| Crystal | Space group | System | Theory | Remark | Result |
|---|---|---|---|---|---|
| transition state for the gas-phase ligand-exchange reaction MoH(O)2Br + AlH3 → MoH2(O)2 + AlH2Br | - | step 2 of 2 along the singlet reaction coordinate | ωB97X-D3(BJ) | - | absolute frequency of the imaginary mode 21 cm⁻¹; r_O–Al (extra reactant–reactant bond) 1.73 Å; Mayer bond order of the additional O–Al bond between the two reactants 0.95; net charge of the first reactant fragment from Hirshfeld population analysis -0.26 e |
| hydroxylated β-Ga2O3(010) surface with 5.8 terminal and 5.8 bridging OH groups per nm² | - | C atom (in C2H6GaO; bonded to 3 H and O) of the adsorbed product of the step O-GaMe2* + N2O → O-GaMe(OMe)* + N2 (earlier: GaMe3 binds at O-H and loses Me as CH4), adsorbed at an areal density of 0.73/nm² | r2SCAN on r2SCAN+rVV10 geometries | the product may have lower forms | ground-state Bader charge of C 0.45 e; Bader charge of C with the core hole (hole charge included) -0.63 e; extra electrons in the adsorbate's Bader volumes with the core hole relative to the ground state (overestimate of charge transfer) 0.16 |
| a single In adatom on monolayer 1T-PtSe2 | - | unreacted with the surface | HSE06+D3(BJ)//r2SCAN+rVV10 | the same calculation in r2SCAN+rVV10 missed its lab check | binding energy relative to the free atom (positive = bound) 1.83 eV |
| MgO | Fm-3m | Li on Mg's site next to N on O's site, charge +1, spin 1/2, about C1 symmetry, nucleus: O with 6 Mg at 2.09 to 2.16 Å, 2.77 Å from the atom with the most spin | HSE06 hybrid DFT | this charge is never the stable one | ¹⁷O principal hyperfine coupling constant (smallest in magnitude) 1.35 MHz; ¹⁷O A-tensor eigenvalue of intermediate magnitude 1.42 MHz; oxygen-17 hyperfine interaction tensor eigenvalue farthest from zero -8.93 MHz; A_iso^core(¹⁷O) 2.59 MHz |
| α-cristobalite SiO2(101) with 4.9 single silanols per nm² | - | O atom (in a molecule with no bond to the surface; bonded to C and Si; accepting an H bond from O; one of 2 alike) of intact adsorbed SiMe2(OMe)2, coverage 0.61 per nm² | PBEsol ΔSCF on r2SCAN+rVV10 geometries | not checked against measurements | core-level O 1s binding-energy shift (relative to O bonded to C and Si in gaseous SiMe2(OMe)2) 0.44 eV |
| gaseous Sn(iPr)(NMe2)2 | - | name: bis(dimethylamido)(isopropyl)tin | binary-encounter-Bethe (BEB) theory on G0W0 levels//ωB97X-D3(BJ) | this method missed its lab check | peak electron-impact total ionization cross section (TICS) 31.7 Å² |
| HfZrO4 | Pc | vacancy of O next to a vacancy of O, on the O site with 2 Hf + 2 Zr neighbours at a mean 2.19 Å and the O site with 2 Hf + 2 Zr neighbours at a mean 2.19 Å, net spin 1 μB at charge -1 and 0 μB at charge -2, in a metastable form at charge -2 | DD-r2SCAN | one charge is never the lowest (negative U) | (2-/-) level relative to the valence band maximum 5.57 eV; (2-/-) level's depth below the conduction band minimum 0.76 eV |
| Si(111)-2×2 with adatoms plus rest atoms, clean | - | In atom (in CH3In; bonded to C, and to 2 Si of the surface) of reacted InMe3 (split into CH3In (on Si) and 2 × CH3 (on Si)), adsorbed at an areal density of 0.65/nm² | HSE06 ΔSCF on r2SCAN+rVV10 geometries | not checked against measurements; the real surface's full reconstruction is left out; other products may be lower | binding-energy shift ΔE_B of the In 3d5/2 peak from In with 3 C neighbours in trimethylindium vapour -1.91 eV |
| clean (10-10) surface of AlN | - | reaction Ti(NMe2)4 → Ti(NMe2)3* + NMe2* (dissociative adsorption), 0.93 nm² slab cell | r2SCAN+rVV10 | crowded by its periodic images | transition-state Bader charge of the reacting Al atom 2.46 e; transition-state Bader charge of the reacting Ti atom 2.08 e |
| amorphous In-Zn oxide (In:Zn = 2:1) | - | O atom (neighbours Zn at 1.96 Å (which has 5 O), In at 2.07 Å (5 O), In at 2.25 Å (6 O), In at 2.30 Å (6 O)), defect-free, quenched sample 5, 1 eV broadening, energy scale calibrated to ZnO's measured peak | LAK with a full core hole on r2SCAN geometries | not checked against measurements; a learned potential made the glass | absolute height of the 1st of 4 peaks in the oxygen K-edge absorption spectrum 0.93 Mb; absolute height of the 2nd of 4 peaks in the oxygen K-edge absorption spectrum 0.70 Mb; peak absorption cross section σ_peak at the oxygen K edge (3rd peak out of 4) 0.41 Mb; O K-edge absorption cross section at the 4th of 4 peaks 0.37 Mb |
| gaseous InMe(NH2) | - | name: amido(methyl)indium | binary-encounter-Bethe (BEB) theory on G0W0 levels//ωB97X-D3(BJ) | not checked against measurements | total electron-impact ionization cross section at 8 eV 0.0904 Å²; total electron-impact ionization cross section at 10 eV 0.553 Å²; total electron-impact ionization cross section at 12 eV 1.32 Å²; total electron-impact ionization cross section at 15 eV 2.58 Å²; total electron-impact ionization cross section at 20 eV 4.90 Å²; total electron-impact ionization cross section at 30 eV 8.02 Å² |
| AlH(CH3)2(ads) → Al(CH3)2(ads) + H(ads) on Al-terminated RuAl(100) at a Cp precoverage of 3.1 nm⁻² | - | simulation cell of 1.61 nm² in the surface plane | optB88-vdW//rev-vdW-DF2 | this method puts whole depositions too far uphill; an adsorbed state may be short-lived | Δ_rE for separately adsorbed species 0.00 eV |
| amorphous indium-gallium oxide (1:1 In:Ga) | - | In atom (neighbours O at 2.03, 2.08, 2.22 and 2.22 Å; H at 1.82 Å; nearest metal Ga at 2.92 Å; 1.82 Å from the defect) at an O vacancy holding one H (charge +1; as H on metal; the missing O was bonded to 3 In and 1 Ga; nearest metals In at 2.0 Å, In at 2.1 Å, Ga at 2.4 Å, In at 2.6 Å and In at 3.8 Å) | LAK ΔSCF on r2SCAN geometries | not checked against measurements; a learned potential made the glass; without the cell's charged background, about 0.2 eV higher per unit of positive charge | In 3d XPS binding energy shift vs. the mean over In atoms in the defect-free film 0.30 eV |
| HfO2 | Pca21 | La on Hf's site next to Zr on Hf's site, charge 0, spin 1/2, about C1 symmetry, nucleus: Zr with 7 O at 1.98 to 2.31 Å, part of the defect, 3.69 Å from the atom with the most spin | DD-PBE0 on HSE06 geometries | a lower, rearranged state exists; the electron may be partly the host's own; the isotropic part lacks core polarization | axial hyperfine parameter b of ⁹¹Zr (defined by A∥ = a + 2b) -0.08 MHz |
| polar o-ZrO2 co-doped with cation-site Y (6.25%) and anion-site Cl (3.12%) | - | zero external stress, single Zr30Y2O62Cl2 SQS cell, concerted ferroelectric switching by O migration across the cation layers via Pbcm | DFT-LDA | the same calculation in r2SCAN+rVV10 missed its lab check; real films switch at far lower fields | E_c,int from the path's maximum slope, forward direction 12.9 MV/cm; E_c (intrinsic, max. path slope, backward) 12.7 MV/cm |
| GaN(0001)–Al2O3 interface structure | - | N atom (bonded to 4 Ga at 1.90 to 1.95 Å; 3.2 Å from the defect's centre; 1.7 Å into the GaN from the interface at the Ga face (0001) of GaN) at an N vacancy with added O (charge +1; 1.5 Å into the GaN from the interface at the Ga face (0001) of GaN) in a stack | HSE06 hybrid DFT | one small model of the interface; the glass has partly ordered | IAO atomic charge of nitrogen in the electronic ground state -0.87 e |